First-principles data

compound & space group & system & theory & remark & result \\
\hline
GaAl$_{3}$P$_{4}$ & P$\bar{4}$3m, cubic & Ta in an interstitial position (Ta$_{i}$), chemically ordered alloy & DD-RSH-CAM & a lower state may be missing; a charge may not be stable; this method missed its lab check & highest stable charge 3 e; lowest stable charge -1 e \\
2H-molybdenum ditelluride & P6$_{3}$/mmc, hexagonal & Be atom occupying a Mo lattice site (Be$_{Mo}$) & DD-RSH-CAM & a charge may not be stable & highest stable charge 1 e; lowest stable charge -2 e \\
α-antimony(III) telluride & - & Mn in an interstitial position (Mn$_{i}$) & r2SCAN+rVV10 with HSE06 band edges & a lower state may be missing; a further charge may be stable; this method missed its lab check & highest stable charge 2 e; lowest stable charge 1 e \\
tetragonal stannous oxide & - & Si in an interstitial position (Si$_{i}$) & hybrid DFT (HSE06) & a lower state may be missing; this method missed its lab check & highest stable charge 2 e \\
rutile magnesium fluoride & P4$_{2}$/mnm, tetragonal & Er atom occupying a Mg lattice site (Er$_{Mg}$) & hybrid DFT (HSE06) & a lower state may be missing; a further charge may be stable; this method missed its lab check & highest stable charge 1 e \\
indium(III) nitride & - & Pd atom occupying an In lattice site (Pd$_{In}$) & r2SCAN with HSE06 band edges & a lower state may be missing; a further charge may be stable; this method missed its lab check & highest stable charge 3 e \\
BiSbTe$_{3}$ & P2/m, monoclinic & Mg in an interstitial position (Mg$_{i}$), chemically ordered alloy & DD-RSH-CAM & a further charge may be stable; a lower state may be missing; this method missed its lab check & highest stable charge 2 e; lowest stable charge 0.00 e \\
cubic boron arsenide & - & Sc atom occupying a B lattice site (Sc$_{B}$) & r2SCAN with HSE06 band edges & a charge may not be stable & highest stable charge 2 e \\
Bi$_{3}$SbTe$_{6}$ & R$\bar{3}$m, rhombohedral & Ag in an interstitial position (Ag$_{i}$), chemically ordered alloy & hybrid DFT (HSE06) & a lower state may be missing; this method missed its lab check & highest stable charge 1 e; lowest stable charge 0.00 e \\
ferroelectric SBT & - & Li in an interstitial position (Li$_{i}$) & DD-RSH-CAM & a lower state may be missing; this method missed its lab check & highest stable charge 1 e; lowest stable charge 0.00 e \\
silicon carbodiimide nitride & Aea2, orthorhombic & Ru atom occupying a Si lattice site (Ru$_{Si}$) & r2SCAN with HSE06 band edges & a charge may not be stable; the carriers may be the host's own; a further charge may be stable & highest stable charge 2 e \\
alpha-TeO2 & P41212 & Ir on Te's site & hybrid DFT (HSE06) & a charge may not be stable; a further charge may be stable & highest stable charge 2 e \\
HZO & P$\bar{1}$, triclinic & Co atom occupying a Zr lattice site (Co$_{Zr}$), chemically ordered alloy & DD-RSH-CAM & this method missed its lab check & highest stable charge 1 e; lowest stable charge -2 e \\
Mg3CdTe4 & P-43m & B on Te's site, an ordered alloy & DD-RSH-CAM & a lower state may be missing; a charge may not be stable; a further charge may be stable & highest stable charge 5 e \\
Al$_{8}$SbAs$_{7}$ & F$\bar{4}$3m, cubic & S atom occupying a Sb lattice site (S$_{Sb}$), chemically ordered alloy & hybrid DFT (HSE06) & this method missed its lab check & highest stable charge 1 e; lowest stable charge 0.00 e \\
Zn$_{4}$SeS$_{3}$ & P$\bar{4}$3m, cubic & Hf atom occupying a Zn lattice site (Hf$_{Zn}$), chemically ordered alloy & DD-RSH-CAM & - & highest stable charge 2 e; lowest stable charge -1 e \\
zinc blende cadmium sulphide & - & Sr atom occupying a Cd lattice site (Sr$_{Cd}$) & DD-RSH-CAM & a charge may not be stable; a further charge may be stable & highest stable charge 2 e; lowest stable charge 0.00 e \\
InAl3As4 & P-43m & Re on Al's site, an ordered alloy & DD-RSH-CAM & a charge may not be stable & highest stable charge 2 e \\
zinc-blende CdTe & F-43m & interstitial Si & hybrid DFT (HSE06) & a charge may not be stable; a lower state may be missing; the guest may have taken a host atom's site; this method missed its lab check & highest stable charge 4 e \\
Ga$_{7}$AlAs$_{8}$ & F$\bar{4}$3m, cubic & Sb atom occupying a Ga lattice site (Sb$_{Ga}$), alloy with ordered site occupancy, 4a crystallographic site with 4 adjacent arsenic atoms, 2.46 Å away on average & r2SCAN with HSE06 band edges & a further charge may be stable & highest stable charge 2 e; lowest stable charge 0.00 e \\
tetragonal PTO & - & Sr atom occupying a Ti lattice site (Sr$_{Ti}$) & hybrid DFT (HSE06) & a further charge may be stable & highest stable charge 0.00 e; lowest stable charge -2 e \\
Ge$_{4}$SeS$_{3}$ & P$\bar{1}$, triclinic & As atom occupying a Ge lattice site (As$_{Ge}$), ordered alloy, Wyckoff position 2i with 2 S and 1 Se neighbors at an average distance of 2.47 Å & DD-RSH-CAM & this method missed its lab check & highest stable charge 1 e; lowest stable charge -1 e \\
GeAsSe & Pnna & interstitial Mn & r2SCAN+rVV10 with HSE06 band edges & a lower state may be missing & highest stable charge 2 e \\
InAl$_{3}$P$_{4}$ & P$\bar{4}$3m, cubic & Ba atom occupying an Al lattice site (Ba$_{Al}$), chemically ordered alloy & r2SCAN with HSE06 band edges & a further charge may be stable; this method missed its lab check & highest stable charge 2 e; lowest stable charge -1 e \\